Relaxed structures from a DFT study of these cases:
- MoO2Cl2 adsorbed on a full inhibitor layer of aniline (bound by aniline + OH* → C6H6N* + H2O; 4.9 per nm²) on hydroxylated wurtzite ZnO(0001), with 5.6 bridging OH per nm²
- the reaction [C6H6N]* + MoO2Cl2 → Cl* + [C6H6N]MoO2Cl at a full inhibitor layer of aniline (bound by aniline + OH* → C6H6N* + H2O; 4.9 per nm²) on hydroxylated wurtzite ZnO(0001), with 5.6 bridging OH per nm²
- the reaction MoO2Cl2 → MoO2Cl* + Cl* at a full inhibitor layer of aniline (bound by aniline + OH* → C6H6N* + H2O; 4.9 per nm²) on hydroxylated wurtzite ZnO(0001), with 5.6 bridging OH per nm²
- MoO2Cl2 adsorbed on a full inhibitor layer of aniline (bound by aniline + OH* → C6H6N* + H2O; 4.9 per nm²), less one molecule per cell, on hydroxylated wurtzite ZnO(0001), with 5.6 bridging OH per nm²
- the reaction [C6H6N]* + MoO2Cl2 → Cl* + [C6H6N]MoO2Cl at a full inhibitor layer of aniline (bound by aniline + OH* → C6H6N* + H2O; 4.9 per nm²), less one molecule per cell, on hydroxylated wurtzite ZnO(0001), with 5.6 bridging OH per nm²
- the reaction MoO2Cl2 → MoO2Cl* + Cl* at a full inhibitor layer of aniline (bound by aniline + OH* → C6H6N* + H2O; 4.9 per nm²), less one molecule per cell, on hydroxylated wurtzite ZnO(0001), with 5.6 bridging OH per nm²

They can include metastable forms and reference structures, such as a clean host or a free molecule. Learned potentials proposed many of the starting structures, and made any amorphous part.

A slab (C36H46N6O66Zn64), relaxed in r2SCAN+rVV10 with the first 72 atoms held:
218
Lattice="12.9027 0 0 -6.4513 11.174 0 0 0 30" pbc="T T F"
H -0.041 1.796 6
H 6.411 1.796 6
H -1.653 4.59 6
H 4.798 4.59 6
H -3.266 7.383 6
H 3.185 7.383 6
H -4.879 10.177 6
H 1.572 10.177 6
O -0.044 1.796 6.964
O 3.194 1.811 6.997
O 6.407 1.796 6.964
O 9.645 1.811 6.997
O -1.657 4.589 6.964
O 1.581 4.605 6.997
O 4.794 4.589 6.964
O 8.033 4.605 6.997
O -3.27 7.383 6.964
O -0.032 7.398 6.997
O 3.182 7.383 6.964
O 6.42 7.398 6.997
O -4.883 10.176 6.964
O -1.644 10.192 6.997
O 1.569 10.176 6.964
O 4.807 10.192 6.997
Zn 4.696 0.817 7.592
Zn 11.148 0.817 7.592
Zn 1.662 0.919 7.625
Zn 8.113 0.919 7.625
Zn 3.084 3.61 7.592
Zn 9.535 3.61 7.592
Zn 0.049 3.712 7.625
Zn 6.5 3.712 7.625
Zn 1.471 6.404 7.592
Zn 7.922 6.404 7.592
Zn -1.564 6.506 7.625
Zn 4.887 6.506 7.625
Zn -0.142 9.197 7.592
Zn 6.309 9.197 7.592
Zn -3.177 9.299 7.625
Zn 3.275 9.299 7.625
O 1.54 0.836 9.559
O 7.991 0.836 9.559
O 4.808 0.884 9.586
O 11.26 0.884 9.586
O -0.073 3.629 9.559
O 6.379 3.629 9.559
O 3.196 3.677 9.586
O 9.647 3.677 9.586
O -1.686 6.423 9.559
O 4.766 6.423 9.559
O 1.583 6.471 9.586
O 8.034 6.471 9.586
O -3.298 9.216 9.559
O 3.153 9.216 9.559
O -0.03 9.264 9.586
O 6.421 9.264 9.586
Zn 3.163 1.796 10.166
Zn 9.615 1.796 10.166
Zn 1.551 4.59 10.166
Zn 8.002 4.59 10.166
Zn -0.062 7.383 10.166
Zn 6.389 7.383 10.166
Zn -1.675 10.177 10.166
Zn 4.776 10.177 10.166
Zn -0.034 1.787 10.272
Zn 6.417 1.787 10.272
Zn -1.647 4.58 10.272
Zn 4.804 4.58 10.272
Zn -3.26 7.374 10.272
Zn 3.191 7.374 10.272
Zn -4.873 10.168 10.272
Zn 1.578 10.168 10.272
O 9.588 1.766 12.11
O 6.355 7.403 12.142
O -0.022 1.823 12.243
O 3.202 1.818 12.158
O 6.414 1.787 12.212
O 4.786 4.528 12.208
O -1.664 4.563 12.223
O 1.483 4.637 12.156
O 7.96 4.583 12.153
O -3.284 7.343 12.206
O -0.042 7.402 12.155
O 3.25 7.391 12.197
O 1.55 10.055 12.205
O -4.854 10.201 12.209
O -1.67 10.155 12.176
O 4.826 10.214 12.154
Zn 8.016 0.771 12.732
Zn 9.579 3.625 12.724
Zn 4.793 0.842 12.826
Zn 1.618 0.884 12.848
Zn 11.211 0.905 12.777
Zn 3.093 3.694 12.784
Zn 4.81 6.388 12.841
Zn -1.623 6.456 12.79
Zn 1.598 6.51 12.802
Zn 7.95 6.457 12.761
Zn 3.237 9.256 12.835
Zn 6.43 9.253 12.822
Zn 6.395 3.633 12.903
Zn -0.048 3.675 12.942
Zn -3.271 9.216 12.855
Zn -0.098 9.221 12.941
O 8.016 0.575 14.632
O 11.124 1.04 14.75
O 9.535 3.559 14.674
O 2.909 3.807 14.729
O -1.584 6.452 14.74
O 7.838 6.488 14.726
O 1.773 6.705 14.737
O 4.878 0.863 14.806
O 1.706 0.983 14.811
O 4.817 6.195 14.776
O -3.34 9.069 14.782
O 3.392 9.327 14.777
O 6.525 9.286 14.786
O 6.418 3.602 14.891
O -0.146 3.666 14.964
O -0.188 9.197 14.96
Zn 8.038 4.639 15.342
Zn -3.327 7.219 15.337
Zn 4.966 10.365 15.295
Zn -0.028 1.731 15.381
Zn 6.581 1.673 15.414
Zn 9.403 1.751 15.409
Zn 3.309 1.958 15.378
Zn -1.859 4.614 15.355
Zn 6.281 7.402 15.426
Zn 3.453 7.483 15.448
Zn 4.663 4.395 15.497
Zn 1.426 4.847 15.479
Zn 0.02 7.309 15.505
Zn 1.599 9.992 15.489
Zn -1.84 10.174 15.525
Zn -4.799 10.293 15.595
O 9.532 5.499 16.53
O 12.778 0.084 16.673
N 4.302 2.881 16.945
N 4.955 7.88 16.929
N 7.965 1.755 16.978
N 0.662 5.982 17.024
N -3.199 10.586 17.004
H 5.246 2.523 17.081
H 5.229 8.855 17.06
H -0.921 3.82 17.207
H 3.215 0.374 17.339
H 8.097 0.781 17.26
H 6.995 4.248 17.256
H -2.355 8.066 17.326
N 2.045 9.54 17.313
H 1.407 6.592 17.364
H 3.01 9.252 17.431
H 1.716 3.342 17.526
H 9.52 5.452 17.492
H 12.735 0.174 17.631
H 3.501 5.759 17.698
H -0.466 10.321 17.747
C -0.899 4.434 18.107
C -3.002 8.425 18.128
C -3.437 9.756 18.111
C 7.891 2.509 18.164
C 3.682 2.764 18.203
C 7.408 3.824 18.17
C -0.051 5.547 18.157
C 4.875 7.335 18.227
C 2.313 3.012 18.375
C 4.056 6.236 18.506
C 1.42 9.629 18.533
C 0.087 10.06 18.649
H 10.599 3.18 19.139
H 6.243 8.755 19.086
H 5.47 2.108 19.212
C -1.637 4.033 19.215
H -2.879 6.585 19.221
C -3.256 7.6 19.215
C -4.116 10.237 19.243
H 2.026 0.104 19.266
C 4.413 2.326 19.32
C 7.337 4.572 19.338
H 6.95 5.583 19.303
C 5.574 7.924 19.29
H 8.591 0.918 19.437
C 8.257 1.951 19.4
C 0.077 6.211 19.387
H 0.733 7.073 19.459
C 1.711 2.864 19.619
H 0.657 3.087 19.728
H 3.124 8.957 19.676
C 2.097 9.306 19.73
C 3.905 5.771 19.806
C -0.532 10.166 19.886
H -1.562 10.498 19.936
H 3.242 4.938 19.999
C -3.926 8.088 20.33
C -4.34 9.417 20.339
C -1.504 4.705 20.424
C 7.719 4.009 20.549
C -0.627 5.785 20.502
C 3.805 2.169 20.556
C 8.162 2.689 20.571
C 5.421 7.458 20.587
C 2.451 2.446 20.72
C 4.578 6.385 20.856
C 1.472 9.416 20.961
C 0.151 9.849 21.056
H -4.105 7.443 21.181
H -4.845 9.825 21.208
H -2.075 4.388 21.288
H 4.402 1.826 21.393
H -0.504 6.324 21.434
H 5.967 7.94 21.391
H 8.435 2.22 21.51
H 7.643 4.584 21.464
H 1.975 2.333 21.686
H 4.446 6.025 21.869
H 2.026 9.153 21.856
H -0.339 9.934 22.018

A slab (C36H46N6O66Zn64), relaxed in r2SCAN+rVV10 with the first 72 atoms held:
218
Lattice="12.9027 0 0 -6.4513 11.174 0 0 0 30" pbc="T T F"
H -0.041 1.796 6
H 6.411 1.796 6
H -1.653 4.59 6
H 4.798 4.59 6
H -3.266 7.383 6
H 3.185 7.383 6
H -4.879 10.177 6
H 1.572 10.177 6
O -0.044 1.796 6.964
O 3.194 1.811 6.997
O 6.407 1.796 6.964
O 9.645 1.811 6.997
O -1.657 4.589 6.964
O 1.581 4.605 6.997
O 4.794 4.589 6.964
O 8.033 4.605 6.997
O -3.27 7.383 6.964
O -0.032 7.398 6.997
O 3.182 7.383 6.964
O 6.42 7.398 6.997
O -4.883 10.176 6.964
O -1.644 10.192 6.997
O 1.569 10.176 6.964
O 4.807 10.192 6.997
Zn 4.696 0.817 7.592
Zn 11.148 0.817 7.592
Zn 1.662 0.919 7.625
Zn 8.113 0.919 7.625
Zn 3.084 3.61 7.592
Zn 9.535 3.61 7.592
Zn 0.049 3.712 7.625
Zn 6.5 3.712 7.625
Zn 1.471 6.404 7.592
Zn 7.922 6.404 7.592
Zn -1.564 6.506 7.625
Zn 4.887 6.506 7.625
Zn -0.142 9.197 7.592
Zn 6.309 9.197 7.592
Zn -3.177 9.299 7.625
Zn 3.275 9.299 7.625
O 1.54 0.836 9.559
O 7.991 0.836 9.559
O 4.808 0.884 9.586
O 11.26 0.884 9.586
O -0.073 3.629 9.559
O 6.379 3.629 9.559
O 3.196 3.677 9.586
O 9.647 3.677 9.586
O -1.686 6.423 9.559
O 4.766 6.423 9.559
O 1.583 6.471 9.586
O 8.034 6.471 9.586
O -3.298 9.216 9.559
O 3.153 9.216 9.559
O -0.03 9.264 9.586
O 6.421 9.264 9.586
Zn 3.163 1.796 10.166
Zn 9.615 1.796 10.166
Zn 1.551 4.59 10.166
Zn 8.002 4.59 10.166
Zn -0.062 7.383 10.166
Zn 6.389 7.383 10.166
Zn -1.675 10.177 10.166
Zn 4.776 10.177 10.166
Zn -0.034 1.787 10.272
Zn 6.417 1.787 10.272
Zn -1.647 4.58 10.272
Zn 4.804 4.58 10.272
Zn -3.26 7.374 10.272
Zn 3.191 7.374 10.272
Zn -4.873 10.168 10.272
Zn 1.578 10.168 10.272
O 9.584 1.795 12.094
O 1.498 4.614 12.14
O -0.038 7.371 12.137
O 6.355 7.361 12.139
O 4.818 10.177 12.142
O 3.163 1.787 12.181
O 6.431 1.784 12.225
O -0.007 1.856 12.217
O 4.778 4.497 12.208
O -1.69 4.589 12.22
O 7.972 4.586 12.162
O 3.255 7.341 12.182
O -3.293 7.387 12.229
O 1.558 10.125 12.192
O -4.863 10.226 12.235
O -1.675 10.166 12.221
Zn 11.224 0.925 12.661
Zn 3.192 9.207 12.741
Zn 8.057 0.822 12.836
Zn 4.79 0.898 12.822
Zn 9.582 3.623 12.799
Zn 3.087 3.671 12.818
Zn 7.959 6.443 12.795
Zn -1.634 6.463 12.818
Zn 1.599 6.466 12.794
Zn -0.043 9.197 12.835
Zn 6.44 9.21 12.761
Zn 1.564 0.913 12.949
Zn 6.406 3.64 12.916
Zn -0.063 3.708 12.929
Zn 4.811 6.349 12.867
Zn -3.299 9.238 12.884
O 11.188 0.922 14.586
O 8.123 0.672 14.734
O 9.544 3.565 14.738
O 1.783 6.646 14.708
O 3.29 9.223 14.676
O 6.462 9.242 14.745
O 4.863 0.894 14.848
O 2.888 3.742 14.758
O 4.818 6.138 14.796
O -1.6 6.531 14.764
O 7.86 6.54 14.762
O -0.055 9.164 14.838
O 1.518 0.998 14.941
O 6.421 3.631 14.896
O -0.165 3.789 14.906
O -3.305 9.209 14.913
Zn 4.854 10.267 14.894
Zn -1.652 10.174 15.102
Zn -1.871 4.662 15.42
Zn 8.05 4.657 15.394
Zn -3.311 7.277 15.395
Zn 3.429 7.426 15.447
Zn 6.634 1.735 15.477
Zn -0.223 1.873 15.459
Zn 3.184 1.892 15.514
Zn 4.637 4.322 15.525
Zn 1.425 4.839 15.513
Zn 0.066 7.305 15.511
Zn 6.251 7.36 15.482
Zn 1.656 10.048 15.481
Zn -4.921 10.233 15.594
Zn 9.589 1.788 15.69
O 9.522 5.574 16.572
O 11.26 1.973 16.858
N 4.876 7.923 16.891
N 4.212 2.819 17.003
N 0.718 6.074 17.039
H 5.11 8.915 16.958
N 7.848 1.85 17.089
H 5.129 2.4 17.156
H 6.821 4.333 17.248
H -0.973 4.019 17.315
H -4.352 8.054 17.349
N 1.948 9.574 17.319
H -0.612 10.247 17.28
H 7.992 0.89 17.408
H 1.496 6.653 17.358
H 1.626 3.356 17.541
H 9.586 5.493 17.531
N -5.048 10.604 17.461
H 2.895 9.343 17.594
H 1.22 0.385 17.746
H 3.562 5.732 17.706
H 11.312 1.964 17.816
C 7.755 2.653 18.232
C 7.252 3.962 18.178
C -0.95 4.697 18.163
C -0.043 5.756 18.184
C 4.731 7.472 18.224
C 3.584 2.807 18.27
C -4.282 8.489 18.349
C -0.208 10.113 18.286
C 2.221 3.089 18.415
C 1.15 9.764 18.42
C 4.002 6.316 18.516
C -4.658 9.836 18.522
H 5.852 9.097 19.077
H 10.429 3.599 19.21
H 6.775 5.768 19.233
H -3.567 6.679 19.25
H -2.078 10.53 19.243
H 5.363 2.217 19.332
C -1.755 4.412 19.262
C 7.179 4.765 19.31
C 5.276 8.202 19.288
C 4.308 2.454 19.418
C 0.083 6.489 19.37
H 0.791 7.309 19.419
C -3.868 7.707 19.413
C -1.033 10.28 19.386
C 8.147 2.167 19.491
H 8.494 1.141 19.573
C 1.61 3.043 19.664
C 1.642 9.613 19.734
H 0.558 3.288 19.751
C 3.814 5.907 19.83
C -4.633 10.338 19.841
H 2.683 9.333 19.873
H 1.537 0.198 20.01
H 3.227 5.023 20.033
C -1.632 5.156 20.429
C 7.591 4.274 20.543
C -0.697 6.187 20.475
C 8.059 2.965 20.623
C 5.099 7.783 20.598
C 3.692 2.394 20.658
C -3.838 8.222 20.704
C -0.529 10.123 20.674
C 2.341 2.696 20.794
C 0.814 9.791 20.832
C 4.364 6.636 20.878
C -4.235 9.542 20.903
H -2.26 4.934 21.284
H 7.522 4.898 21.425
H -0.581 6.782 21.374
H 5.544 8.362 21.399
H 4.281 2.109 21.522
H -3.506 7.607 21.531
H -1.179 10.247 21.531
H 8.359 2.553 21.581
H 1.859 2.66 21.764
H 1.227 9.66 21.827
H 4.215 6.311 21.901
H -4.222 9.968 21.902

A slab (C36Cl2H46MoN6O68Zn64), relaxed in r2SCAN+rVV10 with the first 72 atoms held:
223
Lattice="12.9027 0 0 -6.4513 11.174 0 0 0 30" pbc="T T F"
H -0.041 1.796 6
H 6.411 1.796 6
H -1.653 4.59 6
H 4.798 4.59 6
H -3.266 7.383 6
H 3.185 7.383 6
H -4.879 10.177 6
H 1.572 10.177 6
O -0.044 1.796 6.964
O 3.194 1.811 6.997
O 6.407 1.796 6.964
O 9.645 1.811 6.997
O -1.657 4.589 6.964
O 1.581 4.605 6.997
O 4.794 4.589 6.964
O 8.033 4.605 6.997
O -3.27 7.383 6.964
O -0.032 7.398 6.997
O 3.182 7.383 6.964
O 6.42 7.398 6.997
O -4.883 10.176 6.964
O -1.644 10.192 6.997
O 1.569 10.176 6.964
O 4.807 10.192 6.997
Zn 4.696 0.817 7.592
Zn 11.148 0.817 7.592
Zn 1.662 0.919 7.625
Zn 8.113 0.919 7.625
Zn 3.084 3.61 7.592
Zn 9.535 3.61 7.592
Zn 0.049 3.712 7.625
Zn 6.5 3.712 7.625
Zn 1.471 6.404 7.592
Zn 7.922 6.404 7.592
Zn -1.564 6.506 7.625
Zn 4.887 6.506 7.625
Zn -0.142 9.197 7.592
Zn 6.309 9.197 7.592
Zn -3.177 9.299 7.625
Zn 3.275 9.299 7.625
O 1.54 0.836 9.559
O 7.991 0.836 9.559
O 4.808 0.884 9.586
O 11.26 0.884 9.586
O -0.073 3.629 9.559
O 6.379 3.629 9.559
O 3.196 3.677 9.586
O 9.647 3.677 9.586
O -1.686 6.423 9.559
O 4.766 6.423 9.559
O 1.583 6.471 9.586
O 8.034 6.471 9.586
O -3.298 9.216 9.559
O 3.153 9.216 9.559
O -0.03 9.264 9.586
O 6.421 9.264 9.586
Zn 3.163 1.796 10.166
Zn 9.615 1.796 10.166
Zn 1.551 4.59 10.166
Zn 8.002 4.59 10.166
Zn -0.062 7.383 10.166
Zn 6.389 7.383 10.166
Zn -1.675 10.177 10.166
Zn 4.776 10.177 10.166
Zn -0.034 1.787 10.272
Zn 6.417 1.787 10.272
Zn -1.647 4.58 10.272
Zn 4.804 4.58 10.272
Zn -3.26 7.374 10.272
Zn 3.191 7.374 10.272
Zn -4.873 10.168 10.272
Zn 1.578 10.168 10.272
O 9.616 1.751 12.131
O 1.507 4.649 12.134
O 7.949 4.574 12.149
O -0.049 7.416 12.149
O 6.352 7.386 12.149
O 3.194 1.813 12.155
O 6.444 1.774 12.224
O 0.018 1.853 12.243
O 4.78 4.5 12.201
O -1.698 4.599 12.214
O -3.305 7.352 12.209
O 3.246 7.364 12.181
O 1.537 10.118 12.214
O -4.865 10.184 12.214
O -1.684 10.159 12.17
O 4.828 10.178 12.166
Zn 11.267 0.89 12.716
Zn 9.562 3.626 12.722
Zn 8.034 0.801 12.848
Zn 4.795 0.855 12.823
Zn 3.091 3.685 12.809
Zn 4.804 6.36 12.837
Zn 7.946 6.437 12.783
Zn -1.636 6.491 12.805
Zn 1.585 6.51 12.794
Zn 3.19 9.224 12.777
Zn 6.446 9.219 12.848
Zn 1.641 0.859 12.853
Zn 6.388 3.626 12.924
Zn -0.055 3.745 12.863
Zn -3.268 9.217 12.867
Zn -0.099 9.238 12.925
O 11.357 0.947 14.704
O 9.533 3.547 14.671
O 2.843 3.765 14.744
O 7.827 6.461 14.747
O 1.73 6.69 14.715
O 3.27 9.227 14.71
O 8.119 0.687 14.799
O 1.689 0.897 14.84
O 4.842 0.885 14.781
O 4.786 6.123 14.753
O -1.608 6.519 14.753
O -3.332 9.078 14.804
O 6.515 9.264 14.841
O 6.402 3.602 14.897
O -0.176 3.827 14.867
O -0.162 9.247 14.925
Zn 4.853 10.217 15.079
Zn 0.091 1.935 15.158
Zn -1.896 4.668 15.322
Zn 9.655 1.728 15.354
Zn 8.017 4.598 15.427
Zn -3.361 7.225 15.369
Zn 6.529 1.699 15.486
Zn 3.256 1.928 15.452
Zn 4.611 4.344 15.546
Zn 1.41 4.89 15.506
Zn 6.251 7.322 15.457
Zn 0.018 7.366 15.522
Zn 3.409 7.393 15.471
Zn -1.779 10.197 15.521
Zn 1.603 10.036 15.56
Zn -4.73 10.224 15.626
O 9.518 5.489 16.543
N 4.899 7.732 16.91
N 4.188 2.869 17.005
H 5.05 8.734 16.992
H 5.092 2.403 17.118
N 0.693 6.107 17.056
O 4.472 10.548 17.126
N -2.991 10.585 17.058
O 0.162 1.951 17.218
H 6.613 4.283 17.231
H 1.463 6.743 17.276
H -2.271 8.021 17.331
N 1.935 9.225 17.288
H 3.436 0.376 17.383
N 6.951 1.625 17.385
H 2.937 9.097 17.354
O -5.85 10.632 17.443
H -0.27 2.774 17.51
H -1.257 4.323 17.483
H 9.481 5.421 17.505
Cl 10.222 2.091 17.618
H 7.105 0.69 17.753
H 1.811 3.857 17.79
Mo 12.108 0.372 17.889
H 3.497 5.683 17.943
H -0.567 9.848 17.939
C 7.129 3.936 18.126
C 4.925 7.262 18.247
C -2.872 8.411 18.155
C -3.241 9.764 18.154
C 7.299 2.547 18.323
C 3.609 2.806 18.295
C 0.094 5.789 18.288
C -0.907 4.82 18.384
C 2.346 3.328 18.572
C 1.467 9.518 18.551
C 4.13 6.196 18.664
C 0.115 9.817 18.784
H 7.292 5.913 18.928
H 6.402 8.697 18.881
C 7.463 4.858 19.109
H 5.246 1.702 19.152
C 5.726 7.91 19.199
H 2.299 0.139 19.337
C 4.281 2.148 19.339
H -2.768 6.579 19.255
C -3.113 7.604 19.256
C -3.877 10.266 19.307
H 1.284 7.16 19.446
C 0.496 6.418 19.476
H 3.369 9.234 19.532
C 7.811 2.147 19.586
H 10.62 3.747 19.632
C -1.503 4.497 19.6
C 2.321 9.479 19.675
H 7.953 1.087 19.774
C 1.77 3.188 19.827
H 0.785 3.594 20.009
C 4.113 5.805 19.997
Cl 12.035 0.297 20.129
C -0.365 10.04 20.066
H -1.419 10.246 20.206
C 7.963 4.44 20.335
H 3.486 4.976 20.299
C -3.729 8.118 20.391
C -4.105 9.456 20.407
C 5.681 7.537 20.534
C 3.718 2.037 20.601
C 8.121 3.072 20.562
C -0.105 6.11 20.687
C -1.108 5.147 20.762
C 2.451 2.548 20.856
C 4.871 6.484 20.942
C 1.836 9.707 20.953
H 8.2 5.164 21.105
C 0.488 9.988 21.165
H -3.889 7.485 21.255
H 6.296 8.068 21.251
H -4.575 9.885 21.286
H 4.276 1.526 21.379
H 8.499 2.72 21.517
H 0.226 6.63 21.578
H -1.575 4.904 21.709
H 1.998 2.455 21.836
H 2.523 9.659 21.791
H 4.84 6.183 21.982
H 0.109 10.161 22.164

A slab (C36Cl2H46MoN6O68Zn64), relaxed in r2SCAN+rVV10 with the first 72 atoms held:
223
Lattice="12.9027 0 0 -6.4513 11.174 0 0 0 30" pbc="T T F"
H -0.041 1.796 6
H 6.411 1.796 6
H -1.653 4.59 6
H 4.798 4.59 6
H -3.266 7.383 6
H 3.185 7.383 6
H -4.879 10.177 6
H 1.572 10.177 6
O -0.044 1.796 6.964
O 3.194 1.811 6.997
O 6.407 1.796 6.964
O 9.645 1.811 6.997
O -1.657 4.589 6.964
O 1.581 4.605 6.997
O 4.794 4.589 6.964
O 8.033 4.605 6.997
O -3.27 7.383 6.964
O -0.032 7.398 6.997
O 3.182 7.383 6.964
O 6.42 7.398 6.997
O -4.883 10.176 6.964
O -1.644 10.192 6.997
O 1.569 10.176 6.964
O 4.807 10.192 6.997
Zn 4.696 0.817 7.592
Zn 11.148 0.817 7.592
Zn 1.662 0.919 7.625
Zn 8.113 0.919 7.625
Zn 3.084 3.61 7.592
Zn 9.535 3.61 7.592
Zn 0.049 3.712 7.625
Zn 6.5 3.712 7.625
Zn 1.471 6.404 7.592
Zn 7.922 6.404 7.592
Zn -1.564 6.506 7.625
Zn 4.887 6.506 7.625
Zn -0.142 9.197 7.592
Zn 6.309 9.197 7.592
Zn -3.177 9.299 7.625
Zn 3.275 9.299 7.625
O 1.54 0.836 9.559
O 7.991 0.836 9.559
O 4.808 0.884 9.586
O 11.26 0.884 9.586
O -0.073 3.629 9.559
O 6.379 3.629 9.559
O 3.196 3.677 9.586
O 9.647 3.677 9.586
O -1.686 6.423 9.559
O 4.766 6.423 9.559
O 1.583 6.471 9.586
O 8.034 6.471 9.586
O -3.298 9.216 9.559
O 3.153 9.216 9.559
O -0.03 9.264 9.586
O 6.421 9.264 9.586
Zn 3.163 1.796 10.166
Zn 9.615 1.796 10.166
Zn 1.551 4.59 10.166
Zn 8.002 4.59 10.166
Zn -0.062 7.383 10.166
Zn 6.389 7.383 10.166
Zn -1.675 10.177 10.166
Zn 4.776 10.177 10.166
Zn -0.034 1.787 10.272
Zn 6.417 1.787 10.272
Zn -1.647 4.58 10.272
Zn 4.804 4.58 10.272
Zn -3.26 7.374 10.272
Zn 3.191 7.374 10.272
Zn -4.873 10.168 10.272
Zn 1.578 10.168 10.272
O 9.619 1.757 12.114
O 1.497 4.608 12.142
O -0.053 7.371 12.131
O 6.364 7.394 12.145
O -0.021 1.838 12.233
O 3.193 1.803 12.167
O 6.438 1.781 12.222
O 4.786 4.482 12.198
O -1.674 4.592 12.22
O 7.963 4.606 12.157
O -3.311 7.379 12.215
O 3.248 7.367 12.181
O 1.581 10.076 12.185
O -4.886 10.2 12.233
O -1.674 10.174 12.219
O 4.809 10.217 12.16
Zn 9.578 3.622 12.709
Zn 8.05 0.778 12.762
Zn 4.799 0.898 12.833
Zn 11.243 0.905 12.821
Zn 3.092 3.68 12.821
Zn 4.813 6.358 12.794
Zn -1.657 6.479 12.803
Zn 1.595 6.476 12.766
Zn 7.949 6.463 12.831
Zn -0.04 9.197 12.832
Zn 3.235 9.223 12.833
Zn 6.384 9.238 12.834
Zn 1.594 0.902 12.872
Zn 6.413 3.64 12.915
Zn -0.057 3.69 12.928
Zn -3.304 9.226 12.86
O 9.549 3.541 14.644
O 8.086 0.56 14.66
O 4.822 6.101 14.698
O -1.659 6.547 14.743
O 1.734 6.645 14.683
O 1.653 0.961 14.836
O 11.252 1.017 14.797
O 2.886 3.763 14.762
O 7.859 6.528 14.806
O -0.08 9.167 14.83
O 3.334 9.195 14.76
O 6.414 9.246 14.817
O 4.892 0.899 14.874
O 6.46 3.59 14.896
O -0.165 3.76 14.926
O -3.306 9.194 14.862
Zn -1.676 10.172 15.079
Zn -1.864 4.658 15.297
Zn 4.818 10.299 15.333
Zn 9.518 1.746 15.447
Zn 8.069 4.631 15.372
Zn 3.397 7.32 15.447
Zn 6.682 1.695 15.46
Zn -0.01 1.86 15.517
Zn 3.226 1.944 15.509
Zn 4.673 4.342 15.508
Zn 1.412 4.852 15.505
Zn -3.339 7.286 15.514
Zn 0.003 7.315 15.476
Zn 6.198 7.309 15.48
Zn 1.64 9.984 15.533
Zn -4.938 10.24 15.458
O 9.593 5.409 16.529
N 4.776 7.585 16.934
N 8.1 1.784 16.973
N 4.307 2.891 16.982
N 0.658 6.107 17.001
H 4.893 8.595 17.049
H 5.206 2.42 17.072
H 7.743 8.158 17.136
H 1.393 6.78 17.232
H 2.601 0.288 17.335
H 8.242 0.819 17.277
N 1.889 9.325 17.327
O 0.441 1.764 17.442
H -1.099 4.134 17.432
H 6.851 4.138 17.363
H 2.833 8.957 17.371
N -4.474 10.653 17.36
H 9.681 5.331 17.485
Cl 4.842 10.754 17.578
H 1.955 3.895 17.769
C -4.293 8.285 17.785
H 0.28 2.606 17.891
C -3.785 9.574 17.956
H -0.291 10.694 18.018
C 8.075 2.55 18.162
C 7.401 3.773 18.231
C 0.034 5.79 18.219
H 2.896 6.034 18.178
C 3.834 3.022 18.316
C -0.87 4.728 18.316
C 4.733 7.139 18.297
C 2.57 3.537 18.591
H 8.447 6.332 18.646
C 1.567 9.782 18.589
C -3.938 7.279 18.678
C 3.672 6.417 18.829
H 6.523 8.17 18.778
C 0.383 10.489 18.849
C -2.736 9.773 18.851
Mo 0.678 0.332 19.031
H -2.339 10.772 18.975
H 5.613 2.206 19.2
C 5.709 7.599 19.173
H 9.181 1.102 19.304
C 8.658 2.052 19.334
H 1.004 7.352 19.339
C 4.624 2.604 19.391
C 7.274 4.452 19.437
C 0.327 6.506 19.388
C -1.466 4.398 19.524
H 6.674 5.351 19.48
H 3.36 9.027 19.525
H 10.718 3.592 19.556
C -2.986 7.515 19.648
O 2.112 0.842 19.732
C -2.34 8.746 19.691
C 2.421 9.541 19.689
O 6.977 9.948 19.65
C 2.092 3.587 19.889
H 1.09 3.947 20.079
C 0.057 10.899 20.135
C 3.566 6.247 20.205
H 5.583 0.259 20.309
Cl 12.03 1.423 20.352
H -2.744 6.743 20.359
H -1.554 8.924 20.414
C 8.541 2.74 20.532
C 5.617 7.42 20.543
C 7.849 3.945 20.595
H 2.701 5.743 20.604
C -0.215 6.129 20.607
C 4.166 2.708 20.696
C -1.113 5.07 20.688
C 2.889 3.182 20.954
C 2.086 9.951 20.968
C 4.526 6.745 21.072
H 6.389 7.837 21.179
C 0.894 10.628 21.21
H 8.991 2.315 21.423
H 4.811 2.391 21.508
H 7.728 4.47 21.534
H 0.062 6.684 21.497
H -1.548 4.778 21.636
H 2.774 9.742 21.78
H 2.508 3.23 21.966
H 4.414 6.616 22.142
H 0.629 10.954 22.208
